| Compound | Case | Functional | Remark | Change in E_ads with respect to the pristine surface (positive = less strongly bound) [eV] |
|---|---|---|---|---|
| H2O adsorbed on Ru(0001) precovered with 2.9 CH2CHCH2 per nm² | 1.02 nm² cell | r2SCAN+rVV10//rev-vdW-DF2 | the same calculation in rev-vdW-DF2 missed its lab check on clean surfaces; it binds differently on the clean surface | 0.17 |
| CH3CH(CH2)CH3 adsorbed on Al-terminated θ-CuAl2(001) precovered with 2.7 (Cp) per nm² | simulation cell of 1.83 nm² in the surface plane | rev-vdW-DF2 | this method missed its lab check on clean surfaces; the layer rearranges into a higher form than its reference, and a lower one may exist; the clean surface's cell may differ in width | 0.90 |
| HI adsorbed on Si-terminated Mo3Si(110) precovered with 6.7 I per nm² | 1.35 nm² cell | optB88-vdW//rev-vdW-DF2 | the same calculation in rev-vdW-DF2 missed its lab check on clean surfaces; an adsorbed state may be short-lived; it binds differently on the clean surface | 0.21 |
| NO adsorbed on Mo(110) precovered with 2.3 (EtCp) per nm² | 1.75 nm² cell | rev-vdW-DF2 | this method missed its lab check on clean surfaces; the clean surface's cell may differ in width | 0.07 |
| RhCl3 adsorbed on the Rh(111) surface precovered with 11.9 × 10^14 H atoms/cm² | simulation cell of 1.01 nm² in the surface plane | rev-vdW-DF2 | this method missed its lab check on clean surfaces; an adsorbed state may be short-lived; it may split as it lands | 1.14 |
| Ni(dmap)2 adsorbed on Ni/Si-terminated NiSi(111) precovered with 2.6 Si per nm² | 1.54 nm² cell, dmap: 1-dimethylamino-2-propoxide | optB88-vdW//rev-vdW-DF2 | the same calculation in rev-vdW-DF2 missed its lab check on clean surfaces; an adsorbed state may be short-lived; the clean surface was searched harder than the layer; it binds differently on the clean surface | 2.83 |
| AlH(CH3) adsorbed on Al/Ir-terminated IrAl(110) precovered with 7.8 Cl per nm² | 1.02 nm² cell | RPBE//rev-vdW-DF2 | the same calculation in rev-vdW-DF2 missed its lab check on clean surfaces; the layer rearranges into a higher form than its reference, and a lower one may exist; a bond is so stretched that an adsorbate may be little more than its pieces | 0.52 |
| Ir(C2H4)2(acac) adsorbed on Ir(111) precovered with 7.4 O per nm² | 1.61 nm² cell, acac: acetylacetonate | optB88-vdW//rev-vdW-DF2 | the same calculation in rev-vdW-DF2 missed its lab check on clean surfaces; it may split as it lands | 0.81 |
| SiH2CH3* on Co–Si-terminated CoSi(100) with 1.9 preadsorbed Cp groups per nm² | simulation cell of 1.56 nm² in the surface plane | optB88-vdW//rev-vdW-DF2 | the same calculation in rev-vdW-DF2 missed its lab check on clean surfaces; the clean surface's cell may differ in width | -0.09 |
| SiH2I adsorbate on tetragonal MoSi2(112) (Si termination) precovered with (CH3)3CN at 2.4 nm⁻² | simulation cell of 1.65 nm² in the surface plane | RPBE//rev-vdW-DF2 | the same calculation in rev-vdW-DF2 missed its lab check on clean surfaces; the clean surface's cell may differ in width | 1.06 |
| SiHCl3 adsorbed on Si-terminated MnP-type RhSi(011) (axes b < a < c) precovered with 10.1 F per nm² | 1.58 nm² cell | rev-vdW-DF2 | this method missed its lab check on clean surfaces; the surface itself rearranges; the layer rearranges into a lower form than its reference; may include a further rebuilding of the surface; it binds differently on the clean surface | 0.06 |
| IrF6 adsorbed on Si-terminated IrSi(011) (axes b < a < c) precovered with 5.1 F per nm² | 1.57 nm² cell | RPBE//rev-vdW-DF2 | the same calculation in rev-vdW-DF2 missed its lab check on clean surfaces; an adsorbed state may be short-lived; it may split as it lands | 3.30 |
| SiHCl2* on TaSi2(10-12) (Si-terminated) with 7.9 Br per nm² pre-adsorbed | simulation cell of 1.53 nm² in the surface plane | optB88-vdW//rev-vdW-DF2 | the same calculation in rev-vdW-DF2 missed its lab check on clean surfaces; the surface itself rearranges; the layer rearranges into a higher form than its reference, and a lower one may exist; an adsorbed state may be short-lived; the layer has a lower arrangement that the search missed; may include a further rebuilding of the surface | 1.17 |
| Al(CH3)2Cl adsorbed on the CO-precovered Al-terminated RuAl(100) surface (11.2 CO/nm²) | simulation cell of 1.07 nm² in the surface plane | rev-vdW-DF2 | this method missed its lab check on clean surfaces; it binds differently on the clean surface | 1.47 |
| HI adsorbed on Si-terminated tetragonal WSi2(112) precovered with 6.4 I per nm² | 1.24 nm² cell | optB88-vdW//rev-vdW-DF2 | the same calculation in rev-vdW-DF2 missed its lab check on clean surfaces; the surface itself rearranges; an adsorbed state may be short-lived | 0.02 |
| Ti(CH3CH(CH3)O)4 adsorbed on Si-terminated C54-TiSi2(111) precovered with 3.3 N(CH3)2 per nm² | simulation cell of 1.82 nm² in the surface plane | RPBE//rev-vdW-DF2 | the same calculation in rev-vdW-DF2 missed its lab check on clean surfaces; it binds differently on the clean surface | 0.14 |